At the r²SCAN level, Bi_Ge or Bi_Si at the Ge/Si0.25Ge0.75(001) heterointerface (1.59 x 10^14 cm^-2) (remark: the alloy is an ordered stand-in) shows a relative energy when substituting for Ge in the first Ge atomic layer (main interface site = 0) of 0.00 eV and an energy on the substitutional site in the interior of Ge relative to the main interface site of 0.02 eV.

At the r2SCAN+rVV10 with HSE06 band edges level, an Au(111) contact to 1L phosphorene (remark: this method failed a lab check: a barrier's change between two contacts, against spectra) shows an n-type Schottky barrier height of 0.592 eV and a p-type Schottky barrier height of 0.926 eV.

At the r2SCAN+rVV10 with HSE06 band edges level, the orthorhombic CuTe(001)/rhombohedral KLaTe2(0001) interface (remark: this method failed a lab check: a barrier's change between two metals on one substrate) shows an n-type Schottky barrier height of 2.04 eV and a p-type Schottky barrier height of -0.08 eV.

According to HSE06+SOC, Al0.5625Ga0.4375As0.6875Sb0.3125/In0.8125Ga0.1875P on InP(001) has an Ec(second layer) - Ec(first layer) of -0.514 eV, an Ev(first layer) - Ev(second layer) of 0.470 eV, a calculated band gap of the first layer of 1.413 eV and a calculated band gap of the second layer of 1.368 eV.

According to r2SCAN+rVV10 with HSE06 band edges, Pnnm FeP2(010) on P63/mmc GaSe(0001) has an Ev(film) - Ev(substrate) of -0.73 eV and an Ec(film) - Ec(substrate) of -0.91 eV.

At the r2SCAN with HSE06 band edges level, Hf2Si/Si(100), with interfacial Mo (remark: this method failed its lab check) shows an n-type Schottky barrier height of 0.37 eV and a p-type Schottky barrier height of 0.75 eV.

At the r2SCAN+rVV10 level, cubic RbI(100)/tetragonal BiOI(001) shows an ideal work of separation of 0.17 J/m^2, a minimum interfacial distance of 3.83 Å and a potential step due to the interface dipole of 0.04 eV.

At the r2SCAN+rVV10 level, cubic C(110)/chalcopyrite CuInTe2(110) shows a minimum interfacial distance of 1.98 Å.